{"formula": "Sn₂GaPd₉", "sg": "I4mm", "case": "neutral Ga on the Sn site (site 2 of 2), 24-atom simulation cell", "xc": "DFT (PBEsol)", "density of states within about 0.4 eV of the Fermi energy [states/eV per atom]": 0.386}
{"formula": "MoW₂Ta₂N₅", "sg": "P-6m2", "case": "neutral vacant Mo site, supercell size: 40 atoms, reference: pure elements", "xc": "DFT (LDA)", "remark": "doubtful: it includes the strain energy of another functional's geometry", "formation enthalpy [eV]": -0.40}
{"formula": "Ba6Pd2Zn", "case": "(11-20) film, about 8 Å thick (on the ordered crystal's own axes), with Ca for the outermost Ba", "xc": "DFT (r2SCAN)", "vacuum work function [eV]": 2.51}
{"formula": "CdCs₃Cl₅", "sg": "I4/mcm", "case": "Ga substitutional on Cd, 1/4 substitution", "xc": "r2SCAN+D3(BJ)-ATM", "total spin magnetic moment of the cell [μ_B]": 1, "maximum atom-resolved spin moment [μ_B]": 0.330}
{"formula": "Ca6PdBi2", "sg": "P-62m", "case": "(10-10) surface, 21.7 Å film", "xc": "DFT (PBEsol)", "surface energy γ [J m⁻²]": 0.57}
{"formula": "ZnSiO3", "sg": "R3m", "case": "N substituting for O (site 1 of 3), 16.7% N", "xc": "PBEsol+U", "total spin magnetic moment of the cell [μ_B]": 0.991, "maximum atom-resolved spin moment [μ_B]": 0.507}
{"formula": "V₂SrO₅", "sg": "Pmmn", "case": "Cr substitutional on vanadium, 1/8 substitution", "xc": "DFT (r2SCAN)", "substitution energy E_sub [eV]": 1.96}
{"formula": "(100) W₄Nb surface", "sg": "C2/m", "case": "19.4 Å slab", "xc": "HSE03", "vacuum work function [eV]": 4.39}
{"formula": "(100) Al₄Ni₂Co₃Ru₃ surface", "sg": "P2/m", "case": "18.2 Å slab", "xc": "DFT (PBEsol)", "density of states within about 0.2 eV of the Fermi energy [states/eV per atom]": 0.960, "DOS spin polarization near EF [%]": -4.88, "maximum atom-resolved spin moment [μ_B]": 1.000}
{"formula": "NbTaP₂", "sg": "Pc", "case": "neutral Nb self-interstitial, supercell size: 32 atoms, reference: pure elements", "xc": "vdW-DF3-opt2", "remark": "doubtful: it includes the strain energy of another functional's geometry", "formation enthalpy [eV]": 6.66}
{"formula": "Cs2In2As2O", "sg": "C2/m", "case": "(010) surface, 10.8 Å film", "xc": "hybrid DFT (HSE06)", "theoretical E_gap [eV]": 1.48}
{"formula": "ZnPd₆Mo", "sg": "P4/mmm", "case": "neutral Mo on the Zn site, 32-atom simulation cell", "xc": "WC", "density of states within about 0.4 eV of the Fermi energy [states/eV per atom]": 0.822}